Relaxed structures from a DFT study of Na on Al's site at the threading screw (c-type) dislocation in AlN (P63mc)

They can include metastable forms and reference structures, such as a clean host or a free molecule. Learned potentials proposed many of the starting structures, and made any amorphous part.

The defect in the dipole's cell (Al335N336Na, charge +1, net moment 1 μB), relaxed in r2SCAN:
672
Lattice="17.0646 -18.8737 2.4891 20.2065 18.8737 -2.4891 0 0 9.9566" pbc="T T T"
N 26.647 11.661 -1.412
N 17.363 11.7 -1.332
N 15.818 14.377 -1.327
N 20.452 11.701 -1.204
N 23.552 11.688 -1.232
N 18.899 14.421 -1.101
Al 14.228 9.905 -1.027
N 22.007 14.403 -1.048
Al 26.673 9.863 -0.866
Al 15.795 7.236 -0.824
Al 17.342 9.905 -0.767
Al 15.783 12.578 -0.837
N 20.454 17.109 -0.795
Al 25.107 7.184 -0.734
Al 20.446 9.896 -0.651
Al 23.557 9.885 -0.685
Al 25.121 12.569 -0.672
Al 17.335 4.512 -0.553
Al 18.889 7.203 -0.644
Al 21.996 7.195 -0.613
Al 18.892 12.597 -0.624
Al 22.007 12.584 -0.572
Al 20.435 4.504 -0.458
Al 23.546 4.494 -0.502
Al 17.327 15.286 -0.517
Al 20.453 15.278 -0.39
Al 18.885 1.813 -0.226
Al 21.987 1.808 -0.21
N 4.927 4.513 -0.112
Al 23.51 -0.89 0.118
Al 1.822 0.883 0.09
Al 4.912 0.882 0.088
Al 35.992 0.882 0.136
N 31.274 1.854 0.147
N 7.988 4.625 0.091
Al 14.107 -0.924 0.199
Al 7.95 0.928 0.248
N 9.338 2.083 0.173
N 32.856 4.518 0.236
Al 26.565 -0.958 0.294
Al 32.861 0.912 0.308
N 9.603 7.224 0.395
Al 15.761 -3.582 0.494
Al 25.071 -3.604 0.521
Al 6.467 3.6 0.476
N 11.16 9.916 0.536
N 11.065 -4.518 0.602
N 11.161 4.519 0.584
N 29.782 -4.508 0.66
Al 29.632 -1.309 0.748
Al 11.065 1.5 0.672
N 29.706 4.478 0.729
Al 12.661 -3.536 0.825
Al 7.988 6.36 0.801
N 12.71 7.222 0.756
Al 26.612 -6.318 0.878
Al 28.101 -3.731 0.927
Al 31.35 3.564 0.944
Al 9.455 3.781 0.879
N 28.19 7.168 0.898
N 14.258 9.921 0.875
N 31.391 -1.874 1.013
N 12.87 1.971 1.036
N 26.636 9.86 1.035
N 7.981 -4.502 1.058
N 14.277 4.566 1.096
N 15.812 7.226 1.077
N 17.357 9.917 1.133
N 15.807 12.624 1.063
Al 11.13 -6.299 1.182
N 9.566 -1.746 1.223
N 26.591 4.496 1.156
Al 11.121 6.318 1.162
N 25.074 7.185 1.162
N 23.54 9.892 1.216
N 25.095 12.586 1.231
Al 9.575 -9.012 1.327
Al 29.738 -6.285 1.268
N 4.905 -4.487 1.349
N 28.101 1.789 1.319
N 17.336 4.483 1.347
Al 29.782 6.271 1.308
N 18.893 7.194 1.257
N 21.986 7.188 1.289
Al 12.673 9.015 1.312
N 20.446 9.901 1.25
N 18.904 12.617 1.276
N 21.999 12.602 1.328
N 20.429 4.48 1.444
N 23.524 4.477 1.399
N 17.358 15.325 1.382
Al 9.566 -3.627 1.512
N 6.436 -1.784 1.528
Al 28.222 8.967 1.478
Al 14.221 11.709 1.467
N 20.457 15.305 1.509
Al 8.019 -6.314 1.555
Al 31.296 -3.607 1.564
N 34.377 -1.73 1.626
N 15.758 1.753 1.582
N 25.042 1.774 1.609
Al 28.164 3.643 1.621
Al 12.7 3.691 1.556
Al 14.232 6.356 1.574
Al 15.782 9.021 1.62
N 3.358 -1.775 1.669
N 18.865 1.774 1.675
N 21.965 1.774 1.691
Al 26.645 6.305 1.661
Al 25.098 8.982 1.728
Al 26.654 11.64 1.671
Al 17.334 11.703 1.748
Al 15.775 14.391 1.745
Al 17.324 6.307 1.815
Al 18.884 9 1.802
Al 21.992 8.994 1.84
Al 23.553 11.682 1.847
Al 6.473 -3.618 1.918
Al 15.762 3.613 1.916
Al 20.431 6.3 1.919
Al 23.538 6.297 1.874
Al 20.443 11.693 1.873
N 17.29 -0.928 1.992
N 20.408 -0.921 1.985
N 23.506 -0.929 2.02
N 1.817 0.923 1.99
N 4.915 0.927 1.994
N 35.978 0.934 2.031
Al 25.077 3.609 1.989
Al 18.891 14.389 1.978
Al 22.006 14.377 2.029
Al 3.363 -3.605 2.077
N 14.083 -0.977 2.119
N 26.544 -0.952 2.146
N 7.956 0.937 2.112
Al 18.867 3.606 2.08
Al 21.972 3.604 2.102
Al 7.888 -0.89 2.222
Al 10.671 -0.719 2.202
Al 14.124 0.949 2.188
Al 29.391 0.904 2.185
N 32.815 0.983 2.217
N 18.884 -14.373 2.331
N 18.865 -3.61 2.26
N 21.98 -3.611 2.277
Al 4.903 -0.915 2.336
Al 32.759 -0.936 2.252
Al 17.3 0.912 2.339
Al 26.517 0.877 2.275
Al 20.464 17.068 2.278
N 15.763 -14.372 2.43
N 20.429 -6.293 2.437
N 15.745 -3.621 2.39
N 25.092 -3.623 2.423
Al 1.81 -0.912 2.376
Al 35.962 -0.907 2.369
N 29.48 -0.805 2.446
Al 20.408 0.912 2.375
Al 23.497 0.907 2.371
N 10.979 0.996 2.433
N 6.486 3.623 2.382
N 17.326 -11.686 2.515
N 20.436 -11.674 2.482
N 18.878 -8.987 2.518
N 21.985 -8.972 2.548
N 17.317 -6.299 2.492
N 23.545 -6.298 2.53
N 23.532 -11.635 2.599
N 15.77 -9.003 2.634
N 14.211 -11.677 2.698
N 25.106 -8.977 2.727
N 14.204 -6.347 2.693
N 12.632 -3.69 2.73
Al 15.729 -1.769 2.728
Al 18.853 -1.78 2.666
Al 21.954 -1.784 2.685
Al 3.373 1.782 2.674
N 9.56 3.702 2.738
N 8.033 6.336 2.702
N 26.655 -6.298 2.777
N 28.196 -3.647 2.778
Al 25.028 -1.794 2.8
Al 6.448 1.787 2.772
Al 34.458 1.773 2.808
N 31.358 3.712 2.822
Al 17.341 -15.293 2.877
Al 20.439 -15.293 2.853
N 12.64 -9.007 2.892
Al 20.421 -4.477 2.913
Al 18.891 -12.594 3.032
N 11.072 -11.7 3.007
Al 17.321 -4.478 2.967
Al 23.523 -4.484 2.997
Al 9.5 1.856 3.041
Al 4.924 4.49 2.964
Al 14.245 -15.292 3.062
Al 15.792 -12.592 3.139
Al 21.983 -12.58 3.075
Al 17.342 -9.895 3.145
Al 20.435 -9.883 3.105
Al 18.882 -7.182 3.07
Al 21.976 -7.173 3.095
N 11.082 -6.317 3.083
Al 28.117 -1.797 3.089
N 11.162 6.292 3.063
Al 23.523 -9.859 3.217
N 9.534 -9.01 3.226
Al 15.792 -7.205 3.195
N 29.784 -6.244 3.167
Al 14.237 -4.544 3.177
Al 7.987 4.532 3.223
N 29.745 6.266 3.217
N 12.711 8.991 3.212
Al 14.239 -9.888 3.329
Al 25.078 -7.18 3.27
Al 26.619 -4.492 3.272
Al 12.72 -1.965 3.317
Al 31.511 1.969 3.339
Al 32.956 4.559 3.264
Al 12.689 -12.573 3.392
N 9.424 -3.735 3.381
N 28.194 8.962 3.381
N 14.261 11.699 3.364
Al 26.639 -9.859 3.467
Al 12.679 -7.211 3.481
N 7.958 -6.344 3.457
N 31.341 -3.474 3.49
N 12.669 3.53 3.454
N 28.059 3.717 3.504
N 14.248 6.285 3.468
Al 9.571 7.209 3.466
N 15.804 8.995 3.518
Al 11.124 -9.909 3.632
Al 28.191 -7.162 3.576
N 26.602 6.322 3.562
N 25.078 8.987 3.629
Al 11.126 9.91 3.615
N 17.358 11.7 3.646
N 26.637 11.653 3.574
N 15.815 14.401 3.639
Al 11.099 -4.525 3.667
Al 29.721 -4.446 3.739
Al 11.077 4.51 3.682
Al 29.784 4.463 3.728
N 17.342 6.28 3.714
N 18.898 8.989 3.702
N 21.991 8.988 3.742
N 23.547 11.696 3.748
Al 9.567 -7.222 3.842
N 6.432 -3.585 3.828
N 10.961 -1.377 3.799
N 29.691 1.551 3.796
N 15.78 3.569 3.807
N 20.435 6.281 3.819
N 23.526 6.28 3.776
Al 12.663 7.208 3.845
N 20.45 11.701 3.775
N 25.058 3.581 3.897
N 18.905 14.414 3.88
N 22.01 14.406 3.932
N 3.345 -3.577 3.977
N 18.875 3.579 3.979
N 21.969 3.578 4.001
Al 28.219 7.179 3.965
Al 14.222 9.906 3.952
N 7.909 -0.872 4.069
N 14.117 0.867 4.103
Al 14.193 4.498 4.15
Al 26.663 9.862 4.118
Al 15.78 12.592 4.136
Al 7.969 -4.605 4.175
Al 9.288 -2.064 4.203
N 4.89 -0.88 4.236
N 32.862 -0.826 4.167
N 17.299 0.879 4.232
N 26.547 0.875 4.158
Al 15.77 7.206 4.153
Al 25.082 7.214 4.247
Al 17.332 9.899 4.21
N 20.474 17.112 4.181
N 1.809 -0.879 4.275
N 35.984 -0.867 4.263
N 20.413 0.884 4.274
N 23.503 0.881 4.273
Al 12.45 1.77 4.261
Al 27.939 2.001 4.28
Al 26.596 4.583 4.256
Al 18.875 7.2 4.333
Al 20.439 9.896 4.328
Al 23.547 9.895 4.295
Al 25.119 12.574 4.308
Al 4.905 -4.51 4.428
Al 17.303 4.503 4.422
Al 21.983 7.2 4.366
Al 18.89 12.593 4.356
Al 22.004 12.588 4.408
Al 31.396 -1.87 4.503
Al 20.417 4.505 4.52
Al 23.52 4.508 4.476
Al 17.338 15.286 4.457
N 15.796 -1.826 4.624
N 18.881 -1.809 4.565
N 21.984 -1.807 4.586
N 3.399 1.811 4.575
Al 15.697 1.808 4.601
Al 20.458 15.28 4.588
Al 6.44 -1.814 4.666
N 25.088 -1.81 4.702
Al 34.417 -1.796 4.671
N 6.532 1.811 4.674
Al 18.847 1.812 4.745
Al 25.042 1.816 4.706
N 34.501 1.828 4.701
N 17.337 -15.261 4.777
N 20.444 -15.262 4.754
N 20.436 -4.495 4.813
Al 3.359 -1.812 4.754
Al 21.957 1.813 4.771
N 18.891 -12.575 4.932
N 17.327 -4.506 4.866
N 23.556 -4.497 4.899
N 28.203 -1.855 4.919
N 9.713 1.861 4.899
N 4.955 4.505 4.867
N 14.233 -15.253 4.954
N 15.779 -12.571 5.039
N 21.999 -12.565 4.977
N 17.337 -9.893 5.045
N 20.443 -9.878 5.006
N 18.886 -7.191 4.97
N 21.997 -7.181 4.996
N 23.552 -9.864 5.117
N 15.79 -7.227 5.093
N 14.262 -4.622 5.073
Al 17.335 -0.88 5.065
Al 20.425 -0.881 5.064
Al 23.522 -0.88 5.107
Al 1.848 0.882 5.07
Al 4.953 0.879 5.078
Al 36.042 0.878 5.117
N 8.069 4.524 5.113
Al 17.343 -17.091 5.182
N 14.22 -9.874 5.227
N 25.115 -7.187 5.169
N 26.682 -4.504 5.165
N 12.908 -2.083 5.152
Al 14.297 -0.927 5.225
Al 26.667 -0.935 5.199
Al 8.143 0.923 5.178
N 31.706 2.133 5.197
N 33.002 4.648 5.157
N 12.676 -12.525 5.28
Al 18.882 -3.576 5.339
Al 33.023 0.906 5.307
Al 18.9 -14.391 5.409
N 26.674 -9.872 5.366
N 12.648 -7.22 5.383
Al 21.984 -3.578 5.354
N 9.617 7.211 5.364
Al 15.813 -14.387 5.509
N 11.093 -9.91 5.535
N 28.237 -7.18 5.473
Al 20.436 -6.273 5.516
Al 15.785 -3.597 5.455
Al 25.089 -3.582 5.506
Al 29.955 2.074 5.499
Al 6.494 3.584 5.472
N 11.16 9.907 5.514
Al 17.353 -11.691 5.594
Al 20.441 -11.682 5.56
Al 18.893 -8.981 5.596
Al 21.984 -8.969 5.63
Al 17.342 -6.284 5.566
Al 23.538 -6.275 5.612
N 11.086 -4.519 5.567
N 29.809 -4.465 5.631
N 11.183 4.513 5.576
Al 23.525 -11.66 5.687
Al 15.807 -8.998 5.714
N 9.538 -7.221 5.744
Al 11.181 -1.501 5.651
N 29.813 4.301 5.658
N 12.707 7.209 5.742
Al 14.262 -11.662 5.772
Al 25.088 -8.972 5.806
Al 14.267 -6.354 5.786
Al 28.194 -3.504 5.831
Al 9.589 3.535 5.8
Al 8.029 6.304 5.773
Al 26.642 -6.275 5.852
Al 12.794 -3.779 5.859
N 28.211 7.139 5.867
N 14.258 9.911 5.852
Al 12.683 -9.005 5.969
N 9.375 -1.972 6.016
Al 31.632 3.798 6.005
N 14.265 4.497 6.032
N 15.806 7.206 6.049
N 26.655 9.868 6.018
N 15.817 12.608 6.037
Al 11.139 -11.698 6.094
Al 11.129 -6.315 6.148
N 7.967 -4.565 6.08
N 25.089 7.184 6.149
N 17.357 9.906 6.109
Al 29.736 -6.251 6.235
Na 29.485 -0.488 6.242
N 12.681 1.741 6.202
N 28.258 1.827 6.184
N 26.63 4.49 6.166
Al 11.119 6.298 6.152
N 18.896 7.192 6.234
N 20.45 9.9 6.229
N 23.548 9.894 6.196
N 25.109 12.593 6.208
Al 9.576 -9.01 6.303
N 4.904 -4.478 6.328
N 31.406 -1.76 6.324
N 17.338 4.487 6.325
Al 29.798 6.226 6.255
N 21.993 7.186 6.268
Al 12.674 9.005 6.29
N 18.908 12.613 6.257
N 22.006 12.602 6.307
N 20.437 4.479 6.421
N 23.539 4.47 6.377
Al 14.226 11.7 6.437
N 17.361 15.325 6.363
Al 9.545 -3.689 6.539
N 15.81 1.781 6.505
Al 12.68 3.625 6.487
Al 14.227 6.312 6.527
Al 28.237 8.957 6.453
N 20.465 15.305 6.487
Al 8.012 -6.353 6.559
Al 31.291 -3.581 6.598
N 6.485 -1.753 6.563
N 34.458 -1.743 6.566
N 25.134 1.749 6.607
N 18.888 1.777 6.646
Al 15.78 9.007 6.593
Al 26.681 11.667 6.648
N 3.375 -1.769 6.656
N 21.998 1.773 6.672
Al 28.161 3.611 6.691
Al 26.661 6.305 6.655
Al 25.11 8.988 6.709
Al 17.339 11.692 6.724
Al 15.791 14.367 6.731
Al 17.327 6.307 6.793
Al 18.888 8.998 6.78
Al 21.998 8.994 6.819
Al 23.565 11.686 6.824
Al 6.479 -3.611 6.898
Al 15.77 3.617 6.894
Al 20.435 6.3 6.897
Al 23.546 6.294 6.854
Al 20.448 11.692 6.851
N 17.337 -0.927 6.971
N 20.441 -0.919 6.964
N 23.563 -0.923 7.004
N 1.834 0.925 6.97
N 4.957 0.929 6.973
N 35.991 0.934 7.021
Al 25.091 3.597 6.972
Al 18.896 14.389 6.953
Al 22.017 14.379 7.007
N 17.36 -17.058 7.082
Al 3.367 -3.601 7.06
N 26.76 -0.955 7.127
N 14.293 -0.94 7.09
N 8.163 0.976 7.098
Al 18.876 3.608 7.055
Al 21.983 3.603 7.083
N 18.882 -3.608 7.24
Al 8.119 -0.948 7.168
Al 32.911 -0.91 7.217
Al 11.573 0.717 7.18
Al 14.357 0.889 7.199
N 32.889 0.946 7.174
N 18.907 -14.371 7.31
N 21.997 -3.608 7.254
Al 4.941 -0.911 7.32
Al 17.342 0.915 7.313
Al 26.694 0.904 7.274
Al 20.479 17.067 7.261
N 15.812 -14.358 7.407
N 20.439 -6.293 7.416
N 15.768 -3.623 7.362
N 25.119 -3.607 7.401
N 11.268 -1.001 7.412
Al 1.827 -0.909 7.358
Al 35.993 -0.909 7.361
Al 20.434 0.913 7.353
Al 23.547 0.91 7.356
N 6.506 3.62 7.367
N 17.344 -11.678 7.494
N 20.451 -11.677 7.461
N 18.889 -8.986 7.497
N 21.998 -8.979 7.529
N 17.329 -6.3 7.468
N 23.555 -6.291 7.51
N 23.559 -11.664 7.584
N 15.785 -8.988 7.614
Al 18.884 -1.779 7.649
Al 3.394 1.783 7.649
N 14.251 -11.632 7.672
N 25.114 -8.979 7.704
N 14.221 -6.335 7.687
N 26.672 -6.292 7.745
N 12.689 -3.705 7.718
N 28.258 -3.574 7.748
Al 15.803 -1.785 7.75
Al 21.988 -1.781 7.662
Al 25.112 -1.772 7.75
Al 6.518 1.77 7.707
N 9.617 3.687 7.705
N 8.045 6.346 7.664
Al 20.46 -15.294 7.832
Al 34.449 1.769 7.811
N 31.333 3.59 7.848
Al 17.37 -15.292 7.859
N 12.645 -9.002 7.871
Al 17.337 -4.482 7.942
Al 20.435 -4.476 7.891
Al 4.933 4.483 7.946
Al 14.304 -15.28 8.015
Al 18.904 -12.592 8.012
N 11.096 -11.714 8.001
Al 18.89 -7.182 8.048
N 11.087 -6.295 8.05
Al 23.541 -4.474 7.976
Al 12.749 -1.857 8.02
Al 15.812 -12.58 8.115
Al 21.997 -12.588 8.058
Al 17.351 -9.89 8.125
Al 20.443 -9.884 8.084
Al 21.987 -7.175 8.072
N 29.777 -6.262 8.139
N 11.166 6.313 8.053
Al 23.537 -9.874 8.194
N 9.541 -9.002 8.205
Al 15.805 -7.196 8.183
Al 25.089 -7.177 8.241
Al 14.266 -4.528 8.204
Al 26.651 -4.481 8.205
Al 31.393 1.744 8.224
Al 8.014 4.546 8.152
N 29.746 6.209 8.154
N 12.714 9.001 8.19
Al 14.256 -9.864 8.312
Al 28.169 -1.814 8.263
Al 9.527 1.965 8.296
Al 32.936 4.489 8.323
N 14.265 11.692 8.338
Al 12.755 -12.51 8.381
Al 26.641 -9.873 8.443
N 9.577 -3.534 8.437
N 29.742 0.697 8.443
N 12.822 3.731 8.357
N 14.289 6.34 8.428
Al 9.572 7.212 8.45
N 28.201 8.941 8.354
Al 12.682 -7.203 8.454
N 8 -6.291 8.454
N 31.352 -3.588 8.475
N 26.644 6.25 8.547
N 15.817 9.01 8.493
Al 11.127 -9.906 8.613
Al 28.19 -7.173 8.553
N 28.189 3.484 8.558
Al 11.148 4.525 8.642
N 25.095 8.969 8.606
Al 11.124 9.902 8.593
Al 11.171 -4.509 8.665
Al 29.739 -4.487 8.725
N 17.356 6.288 8.696
N 18.905 8.99 8.681
N 21.998 8.984 8.719
Al 9.585 -7.209 8.833
N 6.464 -3.571 8.789
N 29.808 -0.697 8.757
N 11.284 1.371 8.778
N 15.812 3.582 8.804
Al 29.799 4.446 8.8
N 20.446 6.28 8.797
N 23.541 6.267 8.751
Al 12.68 7.221 8.811
N 25.082 3.551 8.861
N 3.363 -3.577 8.958
N 14.337 0.869 9.047
N 18.897 3.579 8.955
N 21.987 3.574 8.981
Al 28.233 7.157 8.953
Al 8.051 -4.498 9.132
Al 31.47 -1.833 9.124
N 8.127 -0.869 9.083
N 32.973 -0.811 9.103
Al 14.275 4.604 9.149
Al 9.795 -1.771 9.239
N 4.945 -0.879 9.212
N 26.663 0.827 9.172
N 17.356 0.879 9.212
N 23.541 0.874 9.248
Al 12.957 2.062 9.18
Al 26.655 4.48 9.235
N 1.826 -0.881 9.256
N 35.998 -0.873 9.26
N 20.439 0.882 9.251
Al 4.936 -4.5 9.402
Al 28.281 1.727 9.388
N 18.856 -1.808 9.549
N 3.367 1.812 9.547
Al 6.546 -1.807 9.58
N 21.97 -1.811 9.559
N 25.065 -1.835 9.643
N 6.451 1.827 9.603
Al 15.805 1.813 9.642
N 20.453 -15.261 9.731
Al 3.392 -1.81 9.724
N 15.719 -1.811 9.652
Al 34.427 -1.792 9.677
Al 25.112 1.792 9.667
N 34.407 1.822 9.713
N 17.338 -15.261 9.759
N 17.302 -4.5 9.845
N 20.423 -4.495 9.791
N 14.217 -15.265 9.92
N 18.889 -12.575 9.911
N 18.874 -7.189 9.949
N 23.538 -4.505 9.875
N 12.538 -1.865 9.878
N 15.773 -12.575 10.016
N 22.001 -12.571 9.957
N 17.327 -9.888 10.025
N 20.438 -9.88 9.984
N 21.987 -7.184 9.972
Al 20.412 -0.883 10.041
N 23.546 -9.869 10.091
N 15.763 -7.203 10.08
N 25.097 -7.207 10.14
N 26.629 -4.575 10.103
N 14.183 -4.524 10.095
N 28.051 -2.042 10.091
Al 17.299 -0.879 10.054
Al 17.35 -17.091 10.165
N 14.209 -9.887 10.211
N 12.666 -12.587 10.279
N 26.671 -9.873 10.345
Al 18.867 -3.577 10.317
Al 21.972 -3.58 10.333
Al 18.9 -14.392 10.388
N 12.634 -7.215 10.353
Al 15.798 -14.393 10.485
Al 20.44 -11.684 10.538
N 11.091 -9.922 10.51
N 28.227 -7.19 10.456
Al 17.328 -6.278 10.549
Al 20.427 -6.274 10.494
Al 17.346 -11.69 10.572
Al 18.886 -8.981 10.575
Al 21.98 -8.972 10.605
Al 23.527 -6.282 10.586
Al 23.528 -11.663 10.656
Al 15.791 -8.989 10.695
N 9.542 -7.219 10.73
Al 14.251 -11.683 10.761
Al 25.079 -8.983 10.783
Al 14.225 -6.302 10.758
Al 12.676 -9.002 10.948
Al 11.126 -11.715 11.064
N 17.324 -17.061 12.063
